Relaxed structures from a DFT study of B on Si's site at the Si core of the Lomer edge dislocation in SiC (F-43m)

They can include metastable forms and reference structures, such as a clean host or a free molecule. Learned potentials proposed many of the starting structures, and made any amorphous part.

The defect in the dipole's cell (BC280Si279, charge -1), relaxed in r2SCAN:
560
Lattice="15.3561 -15.482 -1.5404 15.3562 15.482 1.5401 0 0 12.3218" pbc="T T T"
Si 7.032 -1.048 -0.053
Si 15.316 -13.822 0
C 13.917 -12.654 0
C 16.97 -12.728 0
Si 18.83 -9.451 -0.002
Si 15.747 -9.399 -0.001
Si 12.737 -9.319 0
Si 9.729 -9.206 0.001
C 20.433 -8.357 -0.001
C 14.276 -8.265 0
C 17.315 -8.309 -0.001
C 8.188 -8.195 0.001
C 11.27 -8.207 0.001
Si 6.651 -5.152 -0.004
Si 9.717 -5.148 -0.006
Si 12.725 -5.064 -0.003
Si 15.726 -4.988 -0.001
Si 18.817 -4.95 0
Si 21.965 -4.882 0
Si 25.123 -4.881 0
C 8.18 -4.163 -0.011
C 5.187 -4.045 -0.011
C 11.189 -4.049 -0.006
C 14.159 -3.904 -0.001
C 17.211 -3.86 0
C 20.337 -3.792 0
C 26.75 -3.791 0
C 23.544 -3.694 0
Si 9.325 -1.036 -0.013
Si 4.185 -0.681 -0.005
Si 12.186 -0.673 -0.002
Si 1.132 -0.584 -0.001
Si 15.242 -0.581 0
Si 18.351 -0.516 0
Si 28.737 -0.516 0
Si 21.549 -0.365 0
Si 25.54 -0.365 0
C 15.068 -14.908 1.541
Si 14.074 -11.565 1.541
Si 17.124 -11.636 1.541
C 18.761 -10.566 1.54
C 15.665 -10.491 1.541
C 12.677 -10.375 1.541
Si 8.187 -7.177 1.539
Si 11.268 -7.18 1.539
Si 14.283 -7.194 1.54
Si 17.324 -7.197 1.54
Si 20.434 -7.209 1.54
Si 23.544 -7.212 1.54
C 6.641 -6.172 1.539
C 9.731 -6.168 1.538
C 12.774 -6.114 1.539
C 15.786 -6.083 1.54
C 18.866 -6.077 1.54
C 21.988 -6.038 1.54
Si 8.184 -3.167 1.533
Si 5.256 -3.012 1.535
Si 11.117 -3.01 1.537
Si 14.034 -2.819 1.54
Si 17.092 -2.758 1.54
Si 20.254 -2.667 1.54
Si 26.834 -2.667 1.54
Si 23.544 -2.538 1.54
C 6.771 -2.041 1.524
C 9.6 -2.041 1.537
C 3.93 -1.759 1.54
C 12.443 -1.755 1.54
C 15.462 -1.67 1.54
C 18.557 -1.612 1.54
C 28.53 -1.613 1.54
C 21.77 -1.481 1.54
C 25.318 -1.481 1.54
Si 6.235 1.423 1.534
Si 10.139 1.432 1.538
Si 3.05 1.592 1.539
Si 13.325 1.597 1.54
Si 16.416 1.661 1.54
Si 19.438 1.758 1.541
Si 27.651 1.757 1.54
Si 22.255 2.085 1.541
Si 24.833 2.085 1.54
C 8.192 2.406 1.54
C 4.782 2.649 1.54
C 11.596 2.655 1.541
C 14.763 2.756 1.541
C 17.815 2.828 1.541
C 20.701 3.047 1.541
C 26.387 3.047 1.541
C 23.544 3.321 1.541
Si 6.623 5.937 1.539
Si 9.755 5.942 1.54
Si 12.905 6.038 1.54
Si 15.986 6.085 1.541
Si 18.995 6.164 1.541
Si 22.003 6.276 1.541
C 8.188 7.108 1.54
C 11.301 7.129 1.541
C 14.419 7.177 1.54
C 17.456 7.218 1.541
C 20.461 7.275 1.541
Si 19.007 10.421 1.535
Si 12.915 10.534 1.54
Si 16.006 10.495 1.54
C 14.52 11.622 1.54
C 17.57 11.577 1.539
Si 15.316 -13.822 3.081
C 13.917 -12.654 3.081
C 16.97 -12.728 3.081
Si 18.83 -9.451 3.083
Si 15.747 -9.399 3.081
Si 12.735 -9.317 3.081
Si 9.728 -9.204 3.081
C 20.433 -8.357 3.081
C 14.276 -8.264 3.081
C 17.315 -8.309 3.082
C 8.188 -8.192 3.081
C 11.269 -8.203 3.081
Si 6.651 -5.155 3.081
Si 9.721 -5.153 3.081
Si 12.729 -5.067 3.081
Si 15.728 -4.989 3.081
Si 18.818 -4.95 3.081
Si 21.965 -4.882 3.081
Si 25.123 -4.881 3.081
C 8.186 -4.167 3.081
C 5.18 -4.053 3.081
C 11.194 -4.053 3.081
C 14.162 -3.905 3.081
C 17.213 -3.861 3.081
C 20.338 -3.792 3.081
C 26.75 -3.792 3.081
C 23.544 -3.694 3.081
Si 7.035 -1.042 3.081
Si 9.333 -1.039 3.081
Si 4.18 -0.68 3.081
Si 12.193 -0.676 3.081
Si 1.129 -0.584 3.081
Si 15.246 -0.583 3.081
Si 18.352 -0.516 3.081
Si 28.736 -0.516 3.081
Si 21.549 -0.365 3.081
Si 25.539 -0.365 3.081
C 5.896 0.375 3.081
C 10.477 0.378 3.081
C 2.799 0.512 3.081
C 13.575 0.515 3.081
C 16.663 0.575 3.081
C 19.76 0.672 3.081
C 27.328 0.671 3.081
C 22.725 1.067 3.081
C 24.363 1.067 3.081
Si 8.189 3.57 3.081
Si 4.909 3.752 3.081
Si 11.469 3.758 3.081
Si 14.609 3.849 3.081
Si 17.658 3.918 3.081
Si 20.61 4.1 3.081
Si 26.479 4.1 3.081
Si 23.544 4.288 3.081
C 6.597 4.779 3.081
C 9.78 4.782 3.081
C 12.973 4.921 3.081
C 16.068 4.992 3.081
C 19.055 5.107 3.081
C 22.014 5.269 3.081
C 25.074 5.269 3.081
Si 11.299 8.277 3.081
Si 14.41 8.29 3.081
Si 17.45 8.29 3.079
Si 20.462 8.3 3.08
C 9.744 9.445 3.081
C 12.867 9.407 3.081
C 15.946 9.4 3.08
C 18.958 9.369 3.078
Si 14.64 12.724 3.08
Si 17.696 12.662 3.08
C 16.268 13.811 3.08
C 15.07 -14.908 4.621
Si 14.075 -11.566 4.621
Si 17.127 -11.638 4.623
C 18.766 -10.572 4.625
C 15.667 -10.493 4.622
C 12.678 -10.375 4.621
Si 8.187 -7.177 4.622
Si 11.268 -7.18 4.622
Si 14.283 -7.194 4.622
Si 17.324 -7.195 4.622
Si 20.434 -7.208 4.622
Si 23.544 -7.211 4.621
C 6.641 -6.172 4.623
C 9.731 -6.168 4.624
C 12.774 -6.114 4.623
C 15.786 -6.083 4.622
C 18.866 -6.077 4.621
C 21.988 -6.037 4.621
Si 8.184 -3.167 4.628
Si 5.256 -3.012 4.627
Si 11.117 -3.01 4.625
Si 14.034 -2.819 4.622
Si 17.092 -2.758 4.621
Si 20.254 -2.667 4.621
Si 26.834 -2.667 4.621
Si 23.544 -2.538 4.621
C 6.771 -2.041 4.637
C 9.6 -2.041 4.625
C 3.93 -1.759 4.621
C 12.443 -1.755 4.622
C 15.462 -1.67 4.621
C 18.557 -1.612 4.621
C 28.53 -1.613 4.621
C 21.77 -1.481 4.621
C 25.318 -1.481 4.621
Si 6.235 1.423 4.627
Si 10.139 1.432 4.624
Si 3.05 1.592 4.623
Si 13.325 1.597 4.622
Si 16.416 1.661 4.621
Si 19.438 1.758 4.621
Si 27.651 1.757 4.621
Si 22.255 2.085 4.621
Si 24.833 2.085 4.621
C 8.192 2.406 4.621
C 4.782 2.649 4.622
C 11.596 2.655 4.621
C 14.763 2.756 4.621
C 17.815 2.828 4.621
C 20.701 3.046 4.621
C 26.387 3.046 4.621
C 23.544 3.321 4.621
Si 6.623 5.937 4.623
Si 9.755 5.942 4.622
Si 12.905 6.038 4.622
Si 15.987 6.086 4.621
Si 18.996 6.165 4.621
Si 22.003 6.278 4.621
C 8.188 7.108 4.621
C 11.301 7.129 4.621
C 14.42 7.178 4.621
C 17.458 7.22 4.621
C 20.462 7.277 4.621
Si 19.002 10.415 4.621
Si 12.914 10.534 4.621
Si 16.004 10.494 4.621
C 14.518 11.622 4.621
C 17.568 11.576 4.621
Si 15.321 -13.823 6.162
C 13.92 -12.655 6.161
C 16.976 -12.732 6.162
Si 18.831 -9.451 6.163
Si 15.748 -9.399 6.162
Si 12.737 -9.319 6.161
Si 9.729 -9.206 6.161
C 20.433 -8.357 6.162
C 14.277 -8.265 6.161
C 17.315 -8.308 6.162
C 8.188 -8.195 6.161
C 11.27 -8.207 6.161
Si 6.651 -5.152 6.166
Si 9.717 -5.148 6.168
Si 12.725 -5.064 6.164
Si 15.725 -4.987 6.162
Si 18.817 -4.95 6.161
Si 21.965 -4.882 6.161
Si 25.123 -4.881 6.161
C 8.18 -4.163 6.173
C 5.187 -4.045 6.173
C 11.189 -4.049 6.168
C 14.159 -3.903 6.163
C 17.211 -3.86 6.162
C 20.337 -3.792 6.161
C 26.75 -3.791 6.161
C 23.544 -3.694 6.161
Si 7.032 -1.048 6.214
Si 9.325 -1.036 6.174
Si 4.185 -0.681 6.167
Si 12.186 -0.673 6.164
Si 1.132 -0.584 6.163
Si 15.242 -0.581 6.162
Si 18.351 -0.516 6.161
Si 28.737 -0.516 6.161
Si 21.549 -0.365 6.161
Si 25.54 -0.365 6.161
C 5.897 0.373 6.162
C 10.474 0.38 6.163
C 2.801 0.511 6.162
C 13.572 0.515 6.162
C 16.661 0.575 6.161
C 19.759 0.671 6.161
C 27.329 0.671 6.161
C 22.725 1.067 6.161
C 24.363 1.067 6.161
Si 8.192 3.567 6.165
Si 4.916 3.74 6.171
Si 11.468 3.757 6.163
Si 14.608 3.849 6.162
Si 17.658 3.917 6.161
Si 20.61 4.1 6.161
Si 26.479 4.1 6.161
Si 23.544 4.288 6.161
C 6.6 4.776 6.163
C 9.782 4.783 6.161
C 12.972 4.92 6.162
C 16.068 4.992 6.161
C 19.054 5.107 6.161
C 22.014 5.269 6.161
C 25.075 5.269 6.161
Si 11.299 8.277 6.161
Si 14.41 8.29 6.162
Si 17.45 8.29 6.162
Si 20.462 8.3 6.162
C 9.744 9.446 6.161
C 12.867 9.407 6.161
C 15.946 9.401 6.162
C 18.958 9.37 6.164
Si 14.64 12.724 6.162
Si 17.696 12.662 6.162
C 16.268 13.811 6.161
C 15.079 -14.909 7.701
Si 14.076 -11.566 7.701
Si 17.128 -11.638 7.701
C 18.766 -10.57 7.701
C 15.667 -10.493 7.701
C 12.679 -10.376 7.701
Si 8.187 -7.18 7.702
Si 11.269 -7.183 7.701
Si 14.283 -7.194 7.702
Si 17.323 -7.195 7.702
Si 20.435 -7.208 7.701
Si 23.545 -7.211 7.701
C 6.641 -6.177 7.701
C 9.733 -6.176 7.701
C 12.775 -6.116 7.702
C 15.786 -6.082 7.702
C 18.866 -6.076 7.701
C 21.988 -6.037 7.701
Si 8.164 -3.146 7.723
Si 5.282 -2.989 7.722
Si 11.097 -2.997 7.711
Si 14.025 -2.815 7.703
Si 17.088 -2.757 7.702
Si 20.252 -2.667 7.702
Si 26.836 -2.667 7.702
Si 23.544 -2.538 7.701
C 9.582 -2.029 7.72
C 3.935 -1.759 7.703
C 12.431 -1.753 7.703
C 15.456 -1.669 7.702
C 18.554 -1.612 7.702
C 28.533 -1.612 7.701
C 21.769 -1.481 7.701
C 25.318 -1.481 7.701
Si 6.256 1.375 7.734
Si 10.123 1.435 7.708
Si 3.061 1.587 7.707
Si 13.318 1.597 7.703
Si 16.413 1.661 7.702
Si 19.437 1.758 7.701
Si 27.652 1.757 7.701
Si 22.255 2.085 7.701
Si 24.834 2.085 7.701
C 8.207 2.403 7.7
C 4.796 2.627 7.713
C 11.593 2.652 7.703
C 14.76 2.755 7.702
C 17.814 2.828 7.701
C 20.701 3.046 7.701
C 26.388 3.046 7.701
C 23.544 3.321 7.701
Si 6.625 5.937 7.703
Si 9.756 5.942 7.702
Si 12.905 6.038 7.702
Si 15.986 6.085 7.701
Si 18.995 6.164 7.701
Si 22.003 6.276 7.701
C 8.189 7.109 7.702
C 11.302 7.129 7.701
C 14.419 7.178 7.702
C 17.456 7.218 7.701
C 20.462 7.275 7.701
Si 19.007 10.421 7.707
Si 12.915 10.534 7.702
Si 16.006 10.496 7.702
C 14.52 11.622 7.702
C 17.571 11.577 7.703
C 6.78 -1.991 7.806
Si 15.321 -13.823 9.241
C 13.92 -12.655 9.241
C 16.976 -12.732 9.24
Si 18.831 -9.451 9.24
Si 15.748 -9.399 9.241
Si 12.737 -9.319 9.241
Si 9.729 -9.206 9.242
C 20.433 -8.357 9.241
C 14.277 -8.265 9.241
C 17.315 -8.308 9.241
C 8.188 -8.196 9.242
C 11.27 -8.207 9.242
Si 6.65 -5.156 9.242
Si 9.72 -5.156 9.242
Si 12.725 -5.065 9.242
Si 15.725 -4.987 9.242
Si 18.817 -4.949 9.241
Si 21.965 -4.881 9.242
Si 25.123 -4.881 9.242
C 8.187 -4.182 9.242
C 5.178 -4.061 9.242
C 11.19 -4.054 9.242
C 14.158 -3.903 9.242
C 17.211 -3.86 9.242
C 20.337 -3.792 9.242
C 26.75 -3.791 9.242
C 23.544 -3.693 9.242
B 7.007 -1.078 9.242
Si 9.15 -1.002 9.242
Si 4.247 -0.678 9.242
Si 12.144 -0.67 9.242
Si 1.148 -0.583 9.242
Si 15.231 -0.581 9.242
Si 18.347 -0.515 9.242
Si 28.742 -0.516 9.241
Si 21.548 -0.365 9.242
Si 25.541 -0.365 9.242
C 6.01 0.25 9.242
C 10.417 0.367 9.242
C 2.828 0.503 9.242
C 13.551 0.512 9.242
C 16.654 0.575 9.242
C 19.757 0.671 9.242
C 27.332 0.671 9.241
C 22.725 1.067 9.242
C 24.364 1.067 9.242
Si 8.196 3.565 9.242
Si 4.916 3.741 9.242
Si 11.468 3.757 9.242
Si 14.607 3.849 9.242
Si 17.657 3.917 9.241
Si 20.609 4.1 9.241
Si 26.48 4.1 9.241
Si 23.544 4.288 9.241
C 6.601 4.775 9.242
C 9.783 4.784 9.242
C 12.973 4.921 9.242
C 16.067 4.992 9.241
C 19.054 5.107 9.241
C 22.014 5.268 9.241
C 25.075 5.269 9.241
Si 11.299 8.277 9.242
Si 14.41 8.29 9.242
Si 17.448 8.288 9.241
Si 20.461 8.298 9.242
C 9.744 9.446 9.242
C 12.867 9.407 9.242
C 15.946 9.4 9.242
C 18.955 9.365 9.242
Si 14.644 12.725 9.242
Si 17.705 12.665 9.244
C 16.273 13.811 9.242
C 6.78 -1.99 10.677
Si 6.256 1.375 10.749
C 15.07 -14.908 10.782
Si 14.076 -11.566 10.781
Si 17.127 -11.638 10.779
C 18.766 -10.572 10.778
C 15.667 -10.493 10.781
C 12.678 -10.376 10.782
Si 8.187 -7.18 10.782
Si 11.269 -7.183 10.782
Si 14.283 -7.194 10.781
Si 17.323 -7.195 10.781
Si 20.434 -7.208 10.781
Si 23.544 -7.211 10.781
C 6.641 -6.177 10.782
C 9.733 -6.176 10.782
C 12.775 -6.116 10.781
C 15.786 -6.083 10.781
C 18.866 -6.077 10.781
C 21.988 -6.037 10.782
Si 8.164 -3.146 10.76
Si 5.282 -2.989 10.761
Si 11.097 -2.997 10.772
Si 14.025 -2.815 10.78
Si 17.088 -2.757 10.781
Si 20.252 -2.667 10.782
Si 26.836 -2.667 10.782
Si 23.544 -2.538 10.782
C 9.582 -2.03 10.764
C 3.935 -1.759 10.78
C 12.432 -1.752 10.78
C 15.456 -1.669 10.781
C 18.554 -1.612 10.782
C 28.533 -1.612 10.782
C 21.769 -1.481 10.782
C 25.318 -1.481 10.782
Si 10.122 1.435 10.775
Si 3.061 1.587 10.776
Si 13.317 1.597 10.78
Si 16.413 1.662 10.782
Si 19.437 1.758 10.782
Si 27.652 1.757 10.782
Si 22.255 2.085 10.782
Si 24.834 2.085 10.782
C 8.206 2.403 10.783
C 4.796 2.627 10.771
C 11.593 2.652 10.781
C 14.76 2.755 10.781
C 17.814 2.828 10.782
C 20.701 3.046 10.782
C 26.388 3.046 10.782
C 23.544 3.321 10.782
Si 6.625 5.937 10.781
Si 9.756 5.942 10.782
Si 12.905 6.038 10.782
Si 15.986 6.085 10.782
Si 18.995 6.163 10.782
Si 22.003 6.276 10.782
C 8.189 7.109 10.782
C 11.301 7.129 10.782
C 14.419 7.177 10.782
C 17.456 7.218 10.782
C 20.461 7.274 10.782
Si 19.003 10.415 10.782
Si 12.916 10.534 10.782
Si 16.006 10.496 10.782
C 14.52 11.622 10.782
C 17.57 11.576 10.782
C 5.897 0.373 12.321
C 10.474 0.38 12.321
C 2.801 0.511 12.322
C 13.572 0.515 12.322
C 16.661 0.575 12.322
C 19.759 0.671 12.322
C 27.329 0.671 12.322
C 22.725 1.067 12.322
C 24.363 1.067 12.322
Si 8.192 3.567 12.318
Si 4.916 3.74 12.313
Si 11.468 3.757 12.32
Si 14.608 3.849 12.321
Si 17.658 3.917 12.322
Si 20.609 4.1 12.322
Si 26.479 4.1 12.322
Si 23.544 4.288 12.322
C 6.6 4.776 12.32
C 9.781 4.783 12.322
C 12.972 4.92 12.322
C 16.067 4.992 12.322
C 19.054 5.107 12.322
C 22.014 5.268 12.322
C 25.075 5.269 12.322
Si 11.299 8.277 12.322
Si 14.41 8.29 12.322
Si 17.448 8.288 12.322
Si 20.461 8.298 12.322
C 9.744 9.446 12.322
C 12.867 9.407 12.322
C 15.946 9.4 12.322
C 18.955 9.365 12.322
Si 14.644 12.725 12.322
Si 17.705 12.665 12.32
C 16.273 13.811 12.322
